{"formula": "YbP5", "sg": "P2_1, #4", "xc": "HSE", "maximum absolute site-projected moment within Yb spheres [μ_B]": 0.88}
{"formula": "Ti2Mn2BiSr3O12", "sg": "C2/m, #12", "xc": "HSE", "maximum absolute site-projected moment within Mn spheres [μ_B]": 2.98, "maximum absolute site-projected moment within O spheres [μ_B]": 0.13}
{"formula": "K2AgPdF6", "sg": "Fm-3m", "xc": "HSE", "maximum absolute site-projected moment within Pd spheres [μ_B]": 0.97, "maximum absolute site-projected moment within Ag spheres [μ_B]": 0.21}
{"formula": "cupric sulfate", "sg": "C2/c, #15", "xc": "HSE", "maximum absolute site-projected moment within Cu spheres [μ_B]": 0.78, "expt.": "CuSO4 (CuSO4 type, Pnma): ordered moment 0.8 μB (for Cu, neutron diffraction)"}
{"formula": "Mn9Ca2O13", "sg": "P-1, #2", "xc": "HSE", "maximum absolute site-projected moment within Mn spheres [μ_B]": 4.19}
{"formula": "CuNa2F4", "sg": "P2_1/c, #14", "xc": "HSE", "maximum absolute site-projected moment within Cu spheres [μ_B]": 0.80}
{"formula": "NaTlUF6", "sg": "P-31c", "xc": "HSE", "maximum absolute site-projected moment within U spheres [μ_B]": 1.66}
{"formula": "Li2HgHF6", "sg": "C2/m, #12", "xc": "HSE", "maximum absolute site-projected moment within Hg spheres [μ_B]": 0.36, "maximum absolute site-projected moment within F spheres [μ_B]": 0.16}
{"formula": "Pt2NiCuO6", "sg": "Cmmm, #65", "xc": "HSE", "maximum absolute site-projected moment within Cu spheres [μ_B]": 0.78, "maximum absolute site-projected moment within O spheres [μ_B]": 0.11}
{"formula": "Pa2Rb3Se5Cl2", "sg": "I4/mmm, #139", "xc": "HSE", "maximum absolute site-projected moment within Pa spheres [μ_B]": 0.51}
{"formula": "MnSbO4", "sg": "Pnc2, #30", "xc": "HSE", "maximum absolute site-projected moment within Mn spheres [μ_B]": 3.45}
{"formula": "WLa2NaO6", "sg": "P2_1/c, #14", "xc": "HSE", "maximum absolute site-projected moment within W spheres [μ_B]": 0.40}
{"formula": "V3Ba2F12", "sg": "P-1, #2", "xc": "HSE", "maximum absolute site-projected moment within V spheres [μ_B]": 1.88}
{"formula": "V3BrCl7", "sg": "Cm, #8", "xc": "HSE", "maximum absolute site-projected moment within V spheres [μ_B]": 2.43}
{"formula": "AlMn3O6", "sg": "C2/m, #12", "xc": "HSE", "maximum absolute site-projected moment within Mn spheres [μ_B]": 4.19, "maximum absolute site-projected moment within O spheres [μ_B]": 0.14}
{"formula": "Mn8Sr16O29", "sg": "P1, #1", "xc": "HSE", "maximum absolute site-projected moment within Mn spheres [μ_B]": 3.20}
{"formula": "CoLi2NaF6", "sg": "P1, #1", "xc": "HSE", "maximum absolute site-projected moment within Co spheres [μ_B]": 3.19, "maximum absolute site-projected moment within F spheres [μ_B]": 0.13}
{"formula": "Sn5MnBr12", "sg": "C2/m, #12", "xc": "HSE", "maximum absolute site-projected moment within Mn spheres [μ_B]": 4.58}
{"formula": "IrPdRbO6", "sg": "P312, #149", "xc": "HSE", "maximum absolute site-projected moment within Ir spheres [μ_B]": 0.69, "maximum absolute site-projected moment within O spheres [μ_B]": 0.26}
{"formula": "CaFeVP4O14", "sg": "P1, #1", "xc": "HSE", "maximum absolute site-projected moment within Fe spheres [μ_B]": 4.06, "maximum absolute site-projected moment within V spheres [μ_B]": 1.55, "maximum absolute site-projected moment within O spheres [μ_B]": 0.10}
{"formula": "UBaTlBr6", "sg": "P-31c, #163", "xc": "HSE", "maximum absolute site-projected moment within U spheres [μ_B]": 2.79}
{"formula": "Fe2KCl6", "sg": "P-1, #2", "xc": "HSE", "maximum absolute site-projected moment within Fe spheres [μ_B]": 3.97, "maximum absolute site-projected moment within Cl spheres [μ_B]": 0.17}
{"formula": "CeSbOS2", "sg": "P2_1/m, #11", "xc": "HSE", "maximum absolute site-projected moment within Ce spheres [μ_B]": 0.89}
{"formula": "Cr2BrCl3", "sg": "Pm, #6", "xc": "HSE", "maximum absolute site-projected moment within Cr spheres [μ_B]": 3.46}
{"formula": "Co2OF3", "sg": "C2/m, #12", "xc": "HSE", "maximum absolute site-projected moment within Co spheres [μ_B]": 2.99, "maximum absolute site-projected moment within O spheres [μ_B]": 0.34}
{"formula": "Sr3CuFe2O8", "sg": "Pmm2", "xc": "HSE", "maximum absolute site-projected moment within Fe spheres [μ_B]": 3.55, "maximum absolute site-projected moment within Cu spheres [μ_B]": 0.42}
{"formula": "CrAgCaCl6", "sg": "P-31c, #163", "xc": "HSE", "maximum absolute site-projected moment within Cr spheres [μ_B]": 2.79}
{"formula": "NpZn2Ba3O9", "sg": "P-3m1, #164", "xc": "HSE", "maximum absolute site-projected moment within O spheres [μ_B]": 0.30}
{"formula": "Mg2KCs3F9", "sg": "P-3m1, #164", "xc": "HSE", "maximum absolute site-projected moment within F spheres [μ_B]": 0.15}
{"formula": "K2AuBr2Cl2", "sg": "Fmmm", "xc": "HSE", "maximum absolute site-projected moment within Au spheres [μ_B]": 0.40, "maximum absolute site-projected moment within Br spheres [μ_B]": 0.12}
{"formula": "ZnNiFe4O8", "sg": "R3m", "xc": "HSE", "maximum absolute site-projected moment within Fe spheres [μ_B]": 4.01, "maximum absolute site-projected moment within Ni spheres [μ_B]": 1.69, "maximum absolute site-projected moment within O spheres [μ_B]": 0.32}
{"formula": "VMgSi2O6", "sg": "C2/c, #15", "xc": "HSE", "maximum absolute site-projected moment within V spheres [μ_B]": 2.27}